Within r2SCAN+rVV10, a free-standing (101) film of 8 cation layers cut from polar orthorhombic (Pca21) HfO2 (polar axis c, with 2 × (OH⁻ added on the positive face and H⁺ added on the negative face) per 36 Å² cell) (remark: not checked against measurements) is found to have a layer-averaged bond length for cation layer 1 (layer 1 at the positive polar face) of 2.071 angstrom, a layer-averaged bond length for cation layer 2 (layer 1 at the positive polar face) of 2.118 angstrom, a layer-averaged bond length for cation layer 3 (layer 1 at the positive polar face) of 2.154 angstrom, a layer-averaged bond length for cation layer 4 (layer 1 at the positive polar face) of 2.146 angstrom, a layer-averaged bond length for cation layer 5 (layer 1 at the positive polar face) of 2.146 angstrom and a layer-averaged bond length for cation layer 6 (layer 1 at the positive polar face) of 2.154 angstrom.
Sn$_2$Hg$_2$Sr (C2/m) (r2SCAN-relaxed structure, b < c < a) was studied in PBEsol + Boltzmann transport with a constant mean free path (remark: not checked against measurements), where its transverse ordinary magnetoresistance Δρ/ρ$_0$ (three-axis mean, B × mean free path = 100 T·nm) equals 4.6 %, its transverse ordinary magnetoresistance Δρ/ρ$_0$ (three-axis mean, B × mean free path = 1000 T·nm) equals 100 %, its longitudinal orbital magnetoresistance Δρ/ρ at Bℓ = 100 T nm, averaged over three axes equals 2.2 % and its longitudinal orbital magnetoresistance Δρ/ρ at Bℓ = 1000 T nm, averaged over three axes equals 32 %.
Within rev-vdW-DF2, the band of the N-H stretch of weakly hydrogen-bonded NH bonded to Hf and Si (one mode per cell) at the reacting site after the step N-H* + Hf(NEtMe)4 → N-Hf(NEtMe)3* + HNEtMe on β-Si3N4(0001) with 6.0 NH2 and 6.0 NH per nm² (1.5 nm² cell) (remark: such values missed their lab check in r2SCAN+rVV10; the product may have lower forms) is found to have a harmonic normal-mode frequency of 3402 cm⁻¹.
Within DFT (PBEsol), InPd$_2$Hf$_2$ (P4/mbm) (r²SCAN geometry) is found to have an average Fermi velocity of 4.84 ×10⁵ m/s.
Os (P63/mmc) was studied in r2SCAN + Boltzmann transport, where its electron mean free path in the a direction at 295 K, as the ρλ product over the electron-phonon resistivity equals 7.74 nm, its EMFP at 295 K, ∥ c (ρλ product / phonon-limited resistivity) equals 7.71 nm, its current-weighted electron mean free path along the a axis at 295 K equals 8.44 nm and its c-axis electron mean free path at 295 K (current-weighted average) equals 8.27 nm.
Within PW6B95-D3(BJ)//ωB97X-D3(BJ), the metathesis reaction HfF$_4$ + Si$_2$H$_6$ → HfHF$_3$ + SiH$_3$SiH$_2$F in the gas phase (remark: not checked against measurements; the saddle lies below the separated products) is found to have an activation enthalpy at 298 K relative to the separated reactants on the singlet surface of 80.3 kJ mol⁻¹.
CH$_2$NCH* → CHNCH* + H* on Ir(111) was studied in RPBE//rev-vdW-DF2 (remark: not checked against measurements), where its reaction energy for separately adsorbed reactants and products equals 0.34 eV.
Within LAK on r2SCAN geometries, an O atom (neighbours Zn at 1.97 Å (which has 4 O), Zn at 2.05 Å (4 O), In at 2.15 Å (4 O), In at 2.21 Å (6 O); 3.51 Å from the defect) at an O vacancy (charge +1; the missing O was bonded to 1 In and 3 Zn; nearest metals In at 1.9 Å, Zn at 2.0 Å, Zn at 2.1 Å, Zn at 2.3 Å and Zn at 3.4 Å) in amorphous In-Zn oxide (In:Zn = 1:3) (remark: a learned potential made the glass; it may ionize in a larger cell; this form is never the stable one in HSE06) is found to have a N$_s$↑ − N$_s$↓ in the atom's PAW sphere of 0.003 electrons and a p-projected spin density integrated over the atomic PAW sphere of 0.035 electrons.